Calculated properties

low-density non-crystalline InGaZnO4 (mass density 4.75 g/cm³), O atom (bonded to 1 In and 2 Ga; 3.42 Å from the defect) at interstitial H (charge +1; as a hydroxyl; nearest metals Ga at 2.5 Å, Ga at 2.7 Å, In at 2.8 Å, Ga at 3.3 Å and Ga at 3.9 Å) / HSE06 on r2SCAN geometries (remark: such values missed their lab check; a learned potential made the glass; includes a lasting rearrangement of the glass) / nuclear quadrupole coupling constant C_Q of ¹⁷O 7.24 MHz